Simulation summary

Calculations on the aluminum tantalum carbide AlTa₅C₆ in No. 164 with PET-OMat-S (machine-learned potential) yield a volume of 11 Å³/atom. Calculations on the lithium gallium aluminum oxide Li₂GaAlO₄ in No. 12 ((001) plane strained biaxially by +3%) with DFT (PBE) yield an energy relative to the unstrained cell of 10.41 meV/atom and a mean in-plane stress, positive in tension of 6.136 GPa. Calculations on potassium iodide (KI) in No. 194 (at 1 GPa) with PET-MAD-S 1.6 (machine-learned potential) yield a bulk modulus of 17 GPa. In experiments on KI (NaCl type, Fm-3m) at ambient pressure, the bulk modulus is 12.4 GPa (mean cation polyhedral modulus, equals crystal's by symmetry). Calculations on the titanium tantalum carbide Ti₅TaC₆ in No. 12 with DFT (PBEsol) yield a formation energy of -0.9 eV/atom. With GLLB-SC, we obtain for PZT 50/50 (Pb₂ZrTiO₆) in No. 99 a calculated smallest direct gap of 3.662 eV. Calculations on zinc silicon nitride (ZnSiN₂) in No. 160 with r2SCAN meta-GGA yield a hole mass (harmonic mean over directions) of 0.682 m_e. With DFT (PBE), we obtain for dhcp aluminum in No. 194 ((0001) plane strained biaxially by +3%) a lowest optical phonon at the zone centre (negative if imaginary) of 88.03 cm⁻¹. Calculations on the molybdenum tungsten sulfide MoWS₄ in No. 187 (+1.6% biaxial strain in (0001), no Poisson relaxation) with optB88-vdW yield a calculated smallest direct gap of 1.361 eV. As measured, unstrained Mo0.5W0.5S2 (alloy, P63/mmc) has a smallest direct gap of 1.86 eV (300 K, A exciton transition energy, exciton binding not added). With r2SCAN meta-GGA, we obtain for MgNiZn in Imma a density of states within about 0.2 eV of the Fermi level of 0.415 states/eV per atom. With DFT (PBE), we obtain for Zn₂SeTe in No. 160 ((0001) plane strained biaxially by -3%) a lattice constant a of 4.093 Å, a lattice constant c of 21.03 Å, a density of 5.508 g/cm³, a mean distance to the nearest neighbour of 2.508 Å, a shortest distance from Te to its first shell of neighbours of 2.590 Å and a longest distance from Te to its first shell of neighbours of 2.665 Å. Calculations on Ca2LaFeO6 in R-3 (on the lattice of Sr2LaFeO6) with PW91+U yield a largest spin moment on one atom of 3.019 μB. Calculations on hafnium tetrachloride (HfCl₄) in No. 13 with DFT (PBE) (remark: doubtful) yield a hole mass (harmonic mean over directions) of 1.883 m_e. Calculations on Pt4SiGe3 in R3 with DFT (PBE) yield a volume of 16 Å³/atom. With DFT (PBEsol), we obtain for HfGe₂SiO₈ in No. 47 a hole mass (harmonic mean over directions) of 1.758 m_e. With DFT (PBE), we obtain for RuFe2Pd in P4/mmm (-2.4% biaxial strain in the (001) plane) (remark: doubtful) a density of states within about 0.4 eV of the Fermi level of 1.253 states/eV per atom, a largest spin moment on one atom of 2.958 μB, an energy relative to the unstrained cell of 7.884 meV/atom and a mean in-plane stress, positive in tension of -3.108 GPa. With PET-OMat-S (machine-learned potential), we obtain for the tungsten molybdenum nitride W₃Mo₅N₈ in No. 25 (Pmm2-type order, 56% pairs of dissimilar atoms) a bulk modulus of 367 GPa.